Al4C2Si (R3m, No. 160) by PET-MAD-S 1.6 (machine-learned potential) (remark: doubtful: it relaxed to a cell whose proportions differ from the given one's by over 8%) => lowest optical-branch frequency at the BZ center (negative for an imaginary mode) 104.8 1/cm
ZrSiC2 (R3m, No. 160) by PET-OMat-S (machine-learned potential) => lowest optical-branch frequency at the BZ center (negative for an imaginary mode) 137.0 1/cm
Sc4AlN5 (C2/m, No. 12) by PBE => lowest optical-branch frequency at the BZ center (negative for an imaginary mode) 190.0 1/cm, direction-averaged optical dielectric constant 10.20, directionally averaged long-wavelength refractive index 3.193
Zr3Ge3N8 (R3, No. 146) by PET-OMAD-S (machine-learned potential) => lowest optical-branch frequency at the BZ center (negative for an imaginary mode) 99.35 1/cm
TaSe2 (tantalum diselenide), 2D slab, -1% biaxial strain in its plane by PET-OMat-S (machine-learned potential) => lowest optical-branch frequency at the BZ center (negative for an imaginary mode) 137.0 1/cm
Ta2V2GeSi7 (Imm2, No. 44) by PET-OMat-S (machine-learned potential) => lowest optical-branch frequency at the BZ center (negative for an imaginary mode) 120.5 1/cm
SrCaTi2O6 (I-42m, No. 121) by PBEsol => lowest optical-branch frequency at the BZ center (negative for an imaginary mode) -87.80 1/cm
CdSnSeTe (Pmm2), on the lattice of CdZnSeTe by LDA => lowest optical-branch frequency at the BZ center (negative for an imaginary mode) -76.50 1/cm
Sr2GeSi2O8 (P4bm, No. 100) by SevenNet-l3i5 (machine-learned potential) => lowest optical-branch frequency at the BZ center (negative for an imaginary mode) -57.06 1/cm
half-Heusler MgCuBi by PBE (remark: doubtful) => lowest optical-branch frequency at the BZ center (negative for an imaginary mode) 134.4 1/cm
PtZnAl2 (P-3m1, No. 164) by PET-OMAD-S (machine-learned potential) => lowest optical-branch frequency at the BZ center (negative for an imaginary mode) 97.51 1/cm
TiTa2Nb3N6 (P3m1, No. 156) by PET-MAD-S 1.6 (machine-learned potential) => lowest optical-branch frequency at the BZ center (negative for an imaginary mode) 73.56 1/cm